First-principles data

Task: estimate the r2SCAN meta-GGA result for FeMnNi<sub>3</sub> (space group #63) (pressure: 5 GPa).
Answer: magnetization M 1.78 μB/atom

Q: What does r2SCAN meta-GGA give for ScTa<sub>2</sub>Ga<sub>4</sub> (space group #139) ((001) plane strained biaxially by +0.75%)?
A: The density of states N(E) averaged over approximately E<sub>F</sub> ± 0.2 eV is 0.358 states/eV per atom, the strain energy is 1.760 meV/atom and the mean in-plane stress σ<sub>∥</sub> (positive = tensile) is 2.160 GPa.

Q: What does rVV10 give for C2H6N10O2 (space group P-1) (remark: doubtful)?
A: The m<sub>h</sub>* (harmonic average over directions) is 3.763 mₑ.

Q: What does PET-OMat-S (machine-learned potential) give for CsCdCoH<sub>6</sub> (space group #149) (remark: without LO-TO splitting)?
A: The highest optical phonon frequency at Γ is 1822 cm⁻¹.